Calculated properties

[TASK] VHf2S3Se3 (space group P3m1): calculated band gap = 0.00 eV